{"compound": "complex formation step C3H4N2 + [Bi(H2O)8]³⁺ ⇌ [Bi(C3H4N2)(H2O)7]³⁺ + H2O in aqueous medium", "system": "ligand, in any protonation state: pyrazole", "method": "LC-ωPBE-D3(BJ)/SMD//B3LYP-D4 with no outer waters", "remark": "the same calculation in ωB97M-V/SMD missed its lab check; the method's mean absolute error on like measurements is 8.8 log units", "log K for binding at 25 °C": 1.8}
{"compound": "the aqueous equilibrium [CoF2(H2O)4] + F⁻ ⇌ [CoF3(H2O)2]⁻ + 2 H2O", "method": "ωB97M-V/C-PCM//B3LYP-D4 with no outer waters", "remark": "the same calculation in ωB97M-V/SMD missed its lab check", "log K for binding at 25 °C": 10.1}
{"compound": "conversion of [Ca(H2O)8]²⁺ to dissolved [Ca(C4H4O6)(H2O)5] in water with uptake of one C4H4O6²⁻ and loss of 3 H2O", "system": "ligand, in any protonation state: L-tartrate", "method": "ωB97M-V/SMD//B3LYP-D4 with 12 explicit outer waters", "remark": "this method missed its lab check; the method's mean absolute error on like measurements is 1.8 log units", "log K for binding at 25 °C": 6.5, "ΔG°_rxn(25 °C) [kJ/mol]": -37.1}
{"compound": "binding of F⁻ to [SnF(H2O)3]⁺ in water to give [SnF2(H2O)] and 2 H2O", "method": "PBE0-D3(BJ)/SMD//B3LYP-D4 with 12 explicit outer waters", "remark": "the same calculation in ωB97M-V/SMD missed its lab check; the method's mean absolute error on like measurements is 2.2 log units", "log K for binding at 25 °C": 3.4}
{"compound": "[Cu(H2O)4]⁺(aq) + C2H3N4⁻(aq) ⇌ [Cu(C2H4N4)(OH)](aq) + 3 H2O", "system": "ligand, in any protonation state: 3-amino-1,2,4-triazole", "method": "ωB97M-V/SMD//B3LYP-D4 with 12 explicit outer waters plus a DLPNO-CCSD(T) correction found without them", "remark": "the same calculation in ωB97M-V/SMD missed its lab check; the method's mean absolute error on like measurements is 2.3 log units", "log K for binding at 25 °C": 13.3}
{"compound": "displacement of 4 H2O from aqueous [Zn(C6H4O2)(H2O)4] by C6H4O2²⁻ to form [Zn(C6H4O2)2]²⁻", "system": "ligand, in any protonation state: catecholate", "method": "ωB97M-V/C-PCM//B3LYP-D4 with no outer waters", "remark": "the same calculation in ωB97M-V/SMD missed its lab check", "log K for binding at 25 °C": 30.4}
{"compound": "complex formation step C5H5N + [Ga(H2O)6]³⁺ ⇌ [Ga(C5H5N)(H2O)5]³⁺ + H2O in aqueous medium", "system": "ligand, in any protonation state: pyridine", "method": "PBE0-D3(BJ)/SMD//B3LYP-D4 with no outer waters", "remark": "the same calculation in ωB97M-V/SMD missed its lab check; the method's mean absolute error on like measurements is 8.8 log units", "log K for binding at 25 °C": 4.2}
{"compound": "reaction [CeF2(H2O)6]²⁺(aq) + F⁻(aq) ⇌ [CeF3(H2O)5]⁺(aq) + H2O", "method": "ωB97M-V/C-PCM//B3LYP-D4 with no outer waters", "remark": "the same calculation in ωB97M-V/SMD missed its lab check", "log K for binding at 25 °C": 27.2}
{"compound": "the aqueous equilibrium [CrCl(H2O)5]²⁺ + Cl⁻ ⇌ [CrCl2(H2O)4]⁺ + H2O", "method": "ωB97M-V/C-PCM//B3LYP-D4 with no outer waters", "remark": "the same calculation in ωB97M-V/SMD missed its lab check", "log K for binding at 25 °C": 11.6}
{"compound": "C6H5N3 binding to [Pd(H2O)4]²⁺ in water (giving [Pd(C6H5N3)(H2O)3]²⁺ + H2O)", "system": "ligand, in any protonation state: benzotriazole", "method": "ωB97M-V/SMD//B3LYP-D4 with 12 explicit outer waters", "remark": "this method missed its lab check; the method's mean absolute error on like measurements is 1.8 log units; a structure keeps a stray imaginary mode", "log K for binding at 25 °C": 7.8, "ΔG°_rxn(25 °C) [kJ/mol]": -44.7}
{"compound": "the aqueous equilibrium [TeF4(H2O)] + F⁻ ⇌ [TeF5]⁻ + H2O", "method": "ωB97M-V/C-PCM//B3LYP-D4 with no outer waters", "remark": "the same calculation in ωB97M-V/SMD missed its lab check", "log K for binding at 25 °C": 23.5}
{"compound": "binding of C6H4O2²⁻ to [Al(H2O)6]³⁺ in water to give [Al(C6H4O2)(H2O)4]⁺ and 2 H2O", "system": "ligand, in any protonation state: catecholate", "method": "ωB97M-V/C-PCM//B3LYP-D4 with no outer waters", "remark": "the same calculation in ωB97M-V/SMD missed its lab check", "log K for binding at 25 °C": 57.5}
{"compound": "conversion of [Pt(H2O)4]²⁺ to dissolved [Pt(C3H2O4)(H2O)2] in water with uptake of one C3H2O4²⁻ and loss of 2 H2O", "system": "ligand, in any protonation state: malonate", "method": "LC-ωPBE-D3(BJ)/SMD//B3LYP-D4 with no outer waters", "remark": "the same calculation in ωB97M-V/SMD missed its lab check; the method's mean absolute error on like measurements is 8.8 log units; a structure keeps a stray imaginary mode", "log K for binding at 25 °C": 26.5}
{"compound": "equilibrium [MoCl5(H2O)](aq) + Cl⁻(aq) ⇌ [MoCl6]⁻(aq) + H2O", "method": "r²SCAN-D4/SMD//B3LYP-D4 with 12 explicit outer waters", "remark": "the same calculation in ωB97M-V/SMD missed its lab check; the method's mean absolute error on like measurements is 1.9 log units; a species often fell apart among outer waters", "log K for binding at 25 °C": -6.2}
{"compound": "aqueous equilibrium [TeCl5]⁻ + Cl⁻ ⇌ [TeCl6]²⁻", "method": "ωB97M-V/SMD//B3LYP-D4 with no outer waters", "remark": "this method missed its lab check; the method's mean absolute error on like measurements is 8.1 log units", "log K for binding at 25 °C": 4.4, "ΔG°_rxn(25 °C) [kJ/mol]": -25.2}
{"compound": "aqueous complexation of [Zn(H2O)6]²⁺ by C3H10N2 yielding [Zn(C3H10N2)(H2O)4]²⁺ + 2 H2O", "system": "ligand, in any protonation state: 1,3-diaminopropane", "method": "r²SCAN-D4/SMD//B3LYP-D4 with no outer waters", "remark": "the same calculation in ωB97M-V/SMD missed its lab check; the method's mean absolute error on like measurements is 8.8 log units", "log K for binding at 25 °C": 10.7}
{"compound": "binding of C2H6O7P2²⁻ to [La(H2O)9]³⁺ in water to give [La(C2H6O7P2)(H2O)6]⁺ and 3 H2O", "system": "ligand, in any protonation state: 1-hydroxyethane-1,1-diphosphonate", "method": "PBE0-D3(BJ)/SMD//B3LYP-D4 with no outer waters", "remark": "the same calculation in ωB97M-V/SMD missed its lab check; the method's mean absolute error on like measurements is 8.8 log units", "log K for binding at 25 °C": 15.2}
{"compound": "the aqueous equilibrium [Co(HO2)(H2O)5]²⁺ + HO2⁻ ⇌ [Co(H2O2)(O2)(H2O)4]⁺ + H2O", "system": "ligand, in any protonation state: peroxide", "method": "r²SCAN-D4/SMD//B3LYP-D4 with no outer waters", "remark": "the same calculation in ωB97M-V/SMD missed its lab check; the method's mean absolute error on like measurements is 8.8 log units; a ligand is largely a radical, so the oxidation state is only formal", "log K for binding at 25 °C": 21.6}
{"compound": "aqueous-phase ligand substitution [SnCl2(H2O)2] + Cl⁻ → [SnCl3]⁻ + 2 H2O", "method": "ωB97M-V/SMD//B3LYP-D4 with 12 explicit outer waters", "remark": "this method missed its lab check; the method's mean absolute error on like measurements is 1.8 log units", "log K for binding at 25 °C": 2.1, "ΔG°_rxn(25 °C) [kJ/mol]": -11.7}
{"compound": "[Cu(H2O)4]⁺(aq) + C3H6NO3⁻(aq) ⇌ [Cu(C3H6NO3)(H2O)2](aq) + 2 H2O", "system": "ligand, in any protonation state: L-serinate", "method": "DLPNO-CCSD(T)/CBS//B3LYP-D4 plus ωB97M-V/SMD solvation with no outer waters", "remark": "the same calculation in ωB97M-V/SMD missed its lab check; the method's mean absolute error on like measurements is 9.5 log units; a structure keeps a stray imaginary mode", "log K for binding at 25 °C": 11.1}
{"compound": "equilibrium [VCl5(H2O)](aq) + Cl⁻(aq) ⇌ [VCl6]⁻(aq) + H2O", "method": "r²SCAN-D4/SMD//B3LYP-D4 with 12 explicit outer waters", "remark": "the same calculation in ωB97M-V/SMD missed its lab check; the method's mean absolute error on like measurements is 1.9 log units; a species often fell apart among outer waters", "log K for binding at 25 °C": -5.5}
{"compound": "aqueous complex formation ([La(HO2)(H2O)7]^2+ + HO2^- = [La(HO2)2(H2O)5]^+ + 2 H2O)", "system": "ligand, in any protonation state: peroxide", "method": "r²SCAN-D4/SMD//B3LYP-D4 with 12 explicit outer waters", "remark": "the same calculation in ωB97M-V/SMD missed its lab check; the method's mean absolute error on like measurements is 1.9 log units", "log K for binding at 25 °C": 1.6}
{"compound": "the aqueous equilibrium [VF2(H2O)4]⁺ + F⁻ ⇌ [VF3(H2O)3] + H2O", "method": "PBE0-D3(BJ)/SMD//B3LYP-D4 with 12 explicit outer waters", "remark": "the same calculation in ωB97M-V/SMD missed its lab check; the method's mean absolute error on like measurements is 2.2 log units", "log K for binding at 25 °C": 0.1}
{"compound": "aqueous equilibrium [Ag(CN)3]²⁻ + CN⁻ ⇌ [Ag(CN)4]³⁻", "system": "ligand, in any protonation state: cyanide", "method": "LC-ωPBE-D3(BJ)/SMD//B3LYP-D4 with no outer waters", "remark": "the same calculation in ωB97M-V/SMD missed its lab check; the method's mean absolute error on like measurements is 8.8 log units", "log K for binding at 25 °C": -1.4}